According to DFT-LDA, LaYO2BrI [Imm2] has an E_mix (ref. Y2O2BrI and La2O2BrI, both P4mm) of 13.92 meV atom⁻¹.